| Crystal | Space group | Case | Functional | Work function Φ [eV] |
|---|---|---|---|---|
| Ag5Zn2Ga4 | C2/m | (110) surface, 9.0 Å film | DFT (LDA) | 4.32 |